r²SCAN molecular dynamics gives a knocked-on oxygen atom in InGaZnO<sub>4</sub> (layered Ga/Zn-ordered structure (b < a < c), 1 Ga + 3 In bonded neighbours, 182-atom box, T = 0 K, kick tilted about 3° from [-100], 28° off the nearest bond direction, miss distance 1.1 Å to the In atom 2.0 Å ahead) (remark: this method missed its lab check in oxides; may be off, as a trajectory didn't conserve energy well; may depend on the k-points and the cell's size) a minimum recoil energy to leave any persistent lattice defect of 21.6 eV and a displacement threshold energy E<sub>d</sub> for creating a Frenkel pair of any atom of 21.6 eV.
r²SCAN molecular dynamics predicts that a recoiling Al atom in AlAs (F-43m) (bonded to 4 As, 144-atom cell at 0 K, kicked along [-1 1 0.2], 43° from pointing at a bonded neighbour, on a line that passes 0.6 Å from the Al atom 4.0 Å ahead) (remark: not checked against measurements) has a minimum recoil energy to leave any persistent lattice defect of 10.4 eV and a displacement threshold energy E<sub>d</sub> for creating a Frenkel pair of any atom of 10.4 eV.
r²SCAN molecular dynamics predicts that a knocked-on nitrogen atom in Si<sub>2</sub>N<sub>2</sub>O (sinoite-type, c < b < a setting, 3-coordinated by Si, 200-atom cell, T = 0 K, PKA direction ~3° from [010], 26° from the closest bond direction, passing 0.6 Å from the N atom 2.8 Å ahead) (remark: this method missed its lab check in oxides) has a minimum recoil energy to leave any persistent lattice defect of 26.0 eV.
r²SCAN molecular dynamics predicts that a knocked-on selenium atom in WSe<sub>2</sub> (2H polytype (3 W neighbours), 150-atom box at 0 K on the r2SCAN+rVV10 lattice, knock-on aimed ~3° off one bond, into its partner, 3° from head-on at a bonded neighbour, 46° from the c axis, clearing the W atom 2.5 Å ahead by 0.1 Å) (remark: not checked against measurements) has a minimum recoil energy to leave any persistent lattice defect of 34.2 eV and a displacement threshold energy E<sub>d</sub> for creating a Frenkel pair of any atom of 34.2 eV.